With r2SCAN+D4, we obtain for ordered In0.25Ga0.75Te0.5Se0.5 [R3m, rhombohedral] a formation enthalpy of -0.49 eV per atom. Calculations on ordered CdS0.2Te0.8 [I-4m2, tetragonal] with PET-OMAD-S (machine-learned potential) yield a formation enthalpy of -0.41 eV per atom. With DFT-LDA, we obtain for NiCuTe [F-43m] a formation enthalpy of -0.11 eV per atom. Calculations on Fe2Mn [Cmcm, orthorhombic] with r2SCAN meta-GGA (remark: doubtful: a missing or small moment may come from starting with too little spin, or none) yield a formation enthalpy of 0.56 eV per atom. Calculations on GeTaW [P4/nmm, tetragonal] with PET-OMAD-S (machine-learned potential) yield a formation enthalpy of -0.10 eV per atom. With AM05, we obtain for CdAl4As4Te [R3m] a formation enthalpy of -0.34 eV per atom. Calculations on Ag2HgS2Se2Sn [Fmm2, orthorhombic] with DFT (PBEsol) yield a formation enthalpy of -0.22 eV per atom. With rMS-RPBEl, we obtain for TaAu [P4/nmm] (2 + 2 superlattice) a formation enthalpy of -0.13 eV per atom.